Calculated properties

Within PET-MAD-S 1.6 (machine-learned potential), ordered Ba₀.₅Sr₁.₅CoPdN (Fmmm, #69) (remark: without LO-TO splitting) is found to have a highest-frequency Γ mode without LO–TO splitting of 858 1/cm.

Within SG4, TaNbCo3Cu (R3m) (remark: without LO-TO splitting) is found to have a highest-frequency Γ mode without LO–TO splitting of 392 1/cm.

Within PBEsol, ScNi₄Au (F-43m, #216) (remark: without LO-TO splitting) is found to have a highest-frequency Γ mode without LO–TO splitting of 370 1/cm.

Within PBEsol, Sc₂SbAsO₆ (R3m, #160) (remark: without LO-TO splitting) is found to have a highest-frequency Γ mode without LO–TO splitting of 744 1/cm.

KNaZnTe₂ (I-4m2, #119) was studied in PBEsol (remark: without LO-TO splitting), where its highest-frequency Γ mode without LO–TO splitting equals 240 1/cm.

Lu2BiAsO8 (C2) was studied in r2SCAN (remark: without LO-TO splitting), where its highest-frequency Γ mode without LO–TO splitting equals 781 1/cm.

VCo (Pm-3m, #221) was studied in LDA (remark: without LO-TO splitting), where its highest-frequency Γ mode without LO–TO splitting equals 207 1/cm.

Within r2SCAN, PdSe₂F (C222₁, #20) (uniaxial [100] strain of +1%) (remark: without LO-TO splitting) is found to have a highest-frequency Γ mode without LO–TO splitting of 316 1/cm.

FePt3 (I4/mmm) was studied in SevenNet-l3i5 (machine-learned potential) (remark: without LO-TO splitting), where its highest-frequency Γ mode without LO–TO splitting equals 160 1/cm.

Within optB88-vdW, Be₃ZnSe₄ (P-43m, #215) (pressure: 5 GPa) (remark: without LO-TO splitting) is found to have a highest-frequency Γ mode without LO–TO splitting of 574 1/cm.

BeZn₂SeTe₂ (P6₃mc, #186) was studied in PBEsol (remark: without LO-TO splitting), where its highest-frequency Γ mode without LO–TO splitting equals 515 1/cm.

In₂SeCl₄ (I4/mmm, #139) was studied in LDA (remark: without LO-TO splitting), where its highest-frequency Γ mode without LO–TO splitting equals 264 1/cm.

Co₄PtAl₅ (P4/mmm, #123) (+2.25% shear, axes [110] and [001]) was studied in HSE06 (remark: without LO-TO splitting), where its highest-frequency Γ mode without LO–TO splitting equals 444 1/cm.

Within r2SCAN, Cd₂ZnS₂Te (Imm2, #44) (remark: without LO-TO splitting) is found to have a highest-frequency Γ mode without LO–TO splitting of 281 1/cm.

L12 Ni₃Ge ((111)-plane biaxial strain: -4.5%, cell clamped out of plane) was studied in CHGNet 0.3.0 (machine-learned potential) (remark: without LO-TO splitting), where its highest-frequency Γ mode without LO–TO splitting equals 287 1/cm.

ordered Ga₀.₆Al₀.₄P₀.₆Sb₀.₄ (Imm2, #44) (biaxial ε∥ = -1%, (001) plane) was studied in PBEsol (remark: without LO-TO splitting), where its highest-frequency Γ mode without LO–TO splitting equals 418 1/cm.